First-principles data

Formula & System & Theory & Remark & Result \\
\hline
amorphous InGaZnO$_{4}$ & O atom (bonded to 1 In and 2 Ga at 1.83 to 2.24 Å), defect-free, quenched sample 8 & r2SCAN with semicore states & such values missed their lab check; a learned potential made the glass & ¹⁷O quadrupolar coupling constant C_Q 4.68 MHz \\
amorphous Ga$_{2}$O$_{3}$ & O atom (bonded to 3 Ga; 3.73 Å from the defect) at an O vacancy (charge +2; the missing O was bonded to 3 Ga; nearest metals Ga at 2.0 Å, Ga at 2.1 Å, Ga at 2.7 Å, Ga at 3.0 Å and Ga at 3.0 Å) & r2SCAN & such values missed their lab check; a learned potential made the glass & ¹⁷O quadrupolar coupling constant C_Q -5.46 MHz; quadrupolar asymmetry parameter η$_{Q}$ 0.88 \\